Calculated properties

Compound  System  Theory  Minimum stockholder (Hirshfeld) spin population at an individual F atom  max. Hirshfeld spin on any one F atom
gaseous Nb(tBu)F4⁻  doublet, anion of: (tert-butyl)tetrafluoroniobium  ωB97X-D3(BJ)  0.01  0.06